Simulation summary

m-HfO2, substitutional strontium impurity at the hafnium site neighboring a substitutional tungsten impurity at the hafnium site, charge +1, spin 1/2, about C1 symmetry, nucleus: Hf with 7 O at 2.01 to 2.49 Å, 2.03 Å from the atom with the most spin by DD-PBE0 on HSE06 geometries (remark: this charge is never the stable one; the isotropic part lacks core polarization) → A_iso(¹⁷⁷Hf) -22.4 MHz, ¹⁷⁷Hf anisotropic hyperfine parameter b (A∥ = a + 2b) -0.88 MHz